Calculated properties

Calculations on Mg2OsH6 in Fm-3m with PBEsol yield a lowest zone-centre optic mode frequency (negative when imaginary) of 180.6 cm^-1, an average high-frequency dielectric constant of 5.216, a directionally averaged long-wavelength refractive index of 2.284 and a double refraction (ne − no) of 0.000. Calculations on NbWSSe3 in P3m1 with GFN1-xTB (tight binding) yield a lowest zone-centre optic mode frequency (negative when imaginary) of 13.75 cm^-1. With PBE, we obtain for ordered Ge1.5Si1.5N4 in R3 (cell parameters taken from Hf3Si3N8) a lowest zone-centre optic mode frequency (negative when imaginary) of 149.6 cm^-1. Calculations on In2AlP2As in P3m1 with PBE yield a lowest zone-centre optic mode frequency (negative when imaginary) of 51.80 cm^-1. Calculations on KZnP in P63/mmc (under biaxial strain of +2% in the (0001) plane, other dimensions fixed) with revPBE yield a lowest zone-centre optic mode frequency (negative when imaginary) of 50.40 cm^-1. With PBE, we obtain for zinc silicon nitride in P3m1 (pressurized to 1.5 GPa) a lowest zone-centre optic mode frequency (negative when imaginary) of 163.2 cm^-1. With PBEsol, we obtain for NbMoN2 in P-3m1 a lowest zone-centre optic mode frequency (negative when imaginary) of 199.4 cm^-1. With SevenNet-l3i5 (machine-learned potential), we obtain for Ti2MoN3 in Immm a lowest zone-centre optic mode frequency (negative when imaginary) of -108.3 cm^-1. Calculations on ordered Mg0.75Hg0.25Se0.25S0.25Te0.5 in P3m1 with MACE-MPA-0 (machine-learned potential) yield a lowest zone-centre optic mode frequency (negative when imaginary) of 27.89 cm^-1. With PBEsol, we obtain for TaW3 in Pm-3n a lowest zone-centre optic mode frequency (negative when imaginary) of 94.75 cm^-1. With PBE+D3(BJ), we obtain for ordered In0.5Ga0.5Se0.5Te0.5 in R3m (-3% equibiaxial strain in (0001)) a lowest zone-centre optic mode frequency (negative when imaginary) of 40.98 cm^-1. With r2SCAN, we obtain for SbBP2 in P3m1 a lowest zone-centre optic mode frequency (negative when imaginary) of 77.34 cm^-1. With MACE-MPA-0 (machine-learned potential), we obtain for IrNi7Ge2Si6 in Pm a lowest zone-centre optic mode frequency (negative when imaginary) of 81.18 cm^-1. With PET-OMAD-S (machine-learned potential), we obtain for WNi2Al in Fm-3m (pressurized to 8 GPa) a lowest zone-centre optic mode frequency (negative when imaginary) of 155.7 cm^-1. Calculations on Y2ScGaN4 in P4mm (on the lattice of Y2ScInN4) with PBEsol yield a lowest zone-centre optic mode frequency (negative when imaginary) of -226.0 cm^-1. With MACE-MPA-0 (machine-learned potential), we obtain for NaAgHgO2 in I4mm a lowest zone-centre optic mode frequency (negative when imaginary) of 65.38 cm^-1. Calculations on ordered Hf0.5Ti0.5NbN2 in P2/m with PET-OMat-S (machine-learned potential) yield a lowest zone-centre optic mode frequency (negative when imaginary) of -187.0 cm^-1. With PBEsol, we obtain for Ga8As7P in P3m1 (-2.4% biaxial strain in the (0001) plane, other dimensions held) a lowest zone-centre optic mode frequency (negative when imaginary) of 29.97 cm^-1. Calculations on V2PtNiSi2 in R3m with PET-OMat-S (machine-learned potential) yield a lowest zone-centre optic mode frequency (negative when imaginary) of 98.87 cm^-1. Calculations on MgIn2TiS6 in R3 (cell parameters taken from MgBi2TiS6) with PBEsol yield a lowest zone-centre optic mode frequency (negative when imaginary) of 65.79 cm^-1. With r2SCAN+D3(BJ), we obtain for Hf2ZrS6 in P-3m1 (+0.75% axial strain in the [1-100] direction) a lowest zone-centre optic mode frequency (negative when imaginary) of 20.20 cm^-1, an average high-frequency dielectric constant of 7.658 and a directionally averaged long-wavelength refractive index of 2.767. Calculations on Fe4Co3Ni in Pmm2 with SevenNet-l3i5 (machine-learned potential) yield a lowest zone-centre optic mode frequency (negative when imaginary) of 95.14 cm^-1. With PBE, we obtain for CuNa2SbI6 in P4/m a lowest zone-centre optic mode frequency (negative when imaginary) of -64.25 cm^-1. With PBE, we obtain for HfGeO4 in P-421m a lowest zone-centre optic mode frequency (negative when imaginary) of 94.86 cm^-1, an average high-frequency dielectric constant of 4.731, a directionally averaged long-wavelength refractive index of 2.175 and a double refraction (ne − no) of 0.123.